DFT results

OFR2 run on Ag2 Ti1 [P6/mmm, No. 191], (10-11)-oriented surface, 6.7 Å slab (remark: doubtful: it includes the strain energy of another functional's geometry) finished: γ_surf = 1.37 J/m²
hybrid DFT (HSE06) run on Ca3 Ge4 Mg4 [C2/m, No. 12], Sb replacing Ge (Sb_Ge) (6-fold site), 1 in every 12 substituted finished: substitution energy = -0.20 eV
DFT (LDA) run on Ni1 O2 [P63mc, No. 186], nanosheet, 2L finished: valence band maximum below the vacuum level = 8.22 eV
r²SCAN+D3(BJ)-ATM run on LaTaN2O [P21/m], (010) surface, 5.8 Å film finished: electron affinity (EA) = 1.68 eV